Calculated properties

With PET-OMat-S (machine-learned potential), we obtain for BeHg4Te5 (space group I-4) (+2.4% biaxial strain in the (001) plane) an energy difference ΔE with respect to the unstrained lattice of 4.722 meV/atom and an average in-plane stress (tensile positive) of 0.934 GPa. Calculations on Zr5Au4Co (space group P4/mmm) (lattice parameters set to Zr5Rh4Co values) with vdW-DF yield a calculated band-gap energy of 0.00 eV. Calculations on Pb3CdSe4 (space group Amm2) (at 3 GPa) with evGW0@PBEsol yield a calculated band-gap energy of 0.62 eV. Calculations on Ga2Al4P3Sb3 (space group P-4m2) ((001)-plane biaxial strain: -3.6%) with HSE06 yield a calculated minimum direct band gap of 1.144 eV, an energy difference ΔE with respect to the unstrained lattice of 24.90 meV/atom and an average in-plane stress (tensile positive) of -4.627 GPa. With SevenNet-0 (machine-learned potential), we obtain for LiYRhSb (space group F-43m) a bulk elastic modulus of 111 GPa. With HISS, we obtain for YZnAl (space group P63/mmc) a calculated band-gap energy of 0.00 eV. With PBEsol, we obtain for Fe3Sn2 (space group R-3m) (at 1.5 GPa) an a-axis lattice constant of 5.230 Å, a lattice parameter c of 19.33 Å, a mass density of 8.812 g cm⁻³, an avg. NN distance r_NN of 2.561 Å, a d_min(Fe–first shell) of 2.506 Å and a longest Fe bond length in the first coordination shell of 2.730 Å. Measurements on Fe3Sn2 (rhombohedral, R-3m) at ambient pressure find a = 5.344, c = 19.845 Å. Calculations on AuGaP2Se6 (space group P-31c) with r²SCAN+D3(BJ) yield an E_f of -0.18 eV/atom.